* TlMnF3 (Pm-3m): r²SCAN+U energy above the convex hull 0.0 meV per atom, calculated density 6.88 g/cm³, spin-orbit-corrected formation energy per atom -2.540 eV per atom; vs measured: density 6.79 g/cm³ (cubic perovskite)